Computed values

hydroxylated wurtzite ZnO(0001), with 5.6 bridging OH per nm², surface O atom (bonded to 2 Zn, and to Al of the adsorbate; 0.2 Å above the adsorbate-free surface's top heavy atom) beside the adsorbed product of the step O-H* + AlCl3 → O-AlCl2* + HCl, coverage 0.92 per nm² by r2SCAN+rVV10 (remark: the slab has an unscreened polarization field; the product may have lower forms) -> shortest O–Zn bond 1.97 Å, length of the longest oxygen–zinc bond 2.14 Å, surface–adsorbate O–Al bond length 1.70 Å
amorphous InGaZnO4 with 6.9 OH per nm², surface O atom (bonded to 2 Zn, and to Al of the adsorbate; 0.1 Å below the adsorbate-free surface's top heavy atom) beside the adsorbed product of the step O-AlMeCl* + H2O → O-AlCl(OH)* + CH4 (earlier: AlMe2Cl monomer binds at O-H and loses Me as CH4), coverage 0.86 per nm² by r2SCAN+rVV10 (remark: one small patch, and a learned potential made the glass; the surface is metastable, as it has a lower form; the product may have lower forms) -> shortest O–Zn bond 1.90 Å, length of the longest oxygen–zinc bond 1.97 Å, surface–adsorbate O–Al bond length 1.72 Å